ordered SnTe0.2Se0.8 (C2/m, no. 12)
functional: HSE06 + SOC
Seebeck coefficient S of the undoped material in its most conductive direction at 900 K: 0 μV/K

In0.125Al0.875P0.4375Sb0.5625/Zn0.8125Mg0.1875S0.3125Se0.0625Te0.625 heterojunction (substrate: InP(110))
functional: HSE06 + SOC
remark: this method failed a lab check: barrier for electrons
conduction-band edge of the second layer above that of the first layer: 0.022 eV

Ca3Ir2Ge3 (Cmcm, no. 63), 193Ir Mössbauer resonance
functional: r²SCAN
ΔEQ(Ir): 2.33 mm/s
EFG tensor eigenvalue Vzz for Ir: 14.9 ×10²¹ V/m²
asymmetry parameter of the electric field gradient at Ir: 0.32

K2CaHgCl6 (R3)
functional: r2SCAN+rVV10
absolute value of eQV_zz/h at the mercury nucleus: 29.3 MHz
highest pure quadrupole resonance frequency of mercury: 14.7 MHz

Ca11Al14O32 (C2)
functional: r²SCAN
remark: signs depend on the cell's orientation
electronic contribution to the electro-optic coefficient r12: 0.13 pm/V
electronic contribution to the electro-optic coefficient r61: 0.13 pm/V

Ti2VFe (P4/mmm, no. 123)
functional: r2SCAN + SOC
orbital moment of Fe for c-axis magnetisation: 0.006 μ_B

AgHg2AlSe4 (I-42m), Se vacancy
functional: HSE06
remark: further charges may be stable
(+2/0) thermodynamic transition level above the valence band edge: 0.70 eV
(+2/0) thermodynamic transition level below the conduction band edge: 0.29 eV

TaNb4Au (P2/m, no. 10)
functional: r²SCAN
EFG tensor eigenvalue Vzz for Au: 3.11 ×10²¹ V/m²
asymmetry parameter of the electric field gradient at Au: 0.59

orthorhombic Y2TiO5 (Pnma, no. 62), Ti interstitial (Ti_i), in the growth limit that most favours this defect
functional: r2SCAN with HSE06 band edges
remark: further charges may be stable
formation energy in the +1 charge state with the Fermi level at the valence band maximum: -1.50 eV

NiIr2F8 (C2/m, no. 12)
functional: r2SCAN+U
absolute value of eQV_zz/h at the iridium nucleus: 506 MHz
highest pure quadrupole resonance frequency of iridium: 276 MHz

V3PtC (R-3m, no. 166)
functional: r²SCAN
lightness (L*): 78
a* coordinate in CIELAB color space: 3
color parameter b*: -2
colour coordinate C* (CIELAB): 4

AgAuIn4 (P4/mmm, no. 123)
functional: r²SCAN
EFG tensor eigenvalue Vzz for Au: 1.82 ×10²¹ V/m²
asymmetry parameter of the electric field gradient at Au: 0.00
absolute value of eQV_zz/h at the gold nucleus: 24.0 MHz
highest pure quadrupole resonance frequency of gold: 12.0 MHz

AgCl (111)/Bi2Te3 (0001) junction
functional: r2SCAN+rVV10 with HSE06 band edges
valence-band edge of the film above that of the substrate: 0.11 eV
conduction-band edge of the film above that of the substrate: 2.38 eV

Cu4Mo5O17 (P-1), holes
functional: r2SCAN + SOC
remark: The undoped crystal's own electrons and holes change the coefficient by 10 μV/K or more up to 10¹⁸ per cm³ at 600 K and up to 10²⁰ at 900 K, and the second set's often at heavier doping and lower temperature too. Those values, of which some even have their sign reversed, hang on the gap, and on giving electrons and holes the same relaxation time. r2SCAN usually makes a gap too narrow. HSE06 gives these bands a gap of 1.65 eV; The holes are so heavy that they may hop rather than move in bands, which the calculation assumes
S at carrier concentration 1e+18 cm⁻³ and T = 900 K: -194 μV/K

La6Ru2Ir (C2/m)
functional: r²SCAN
absolute value of eQV_zz/h at the iridium nucleus: 572 MHz
highest pure quadrupole resonance frequency of iridium: 320 MHz

BaIr2Ga9 (P6/mmm, no. 191), 193Ir Mössbauer resonance
functional: r²SCAN
ΔEQ(Ir): -0.19 mm/s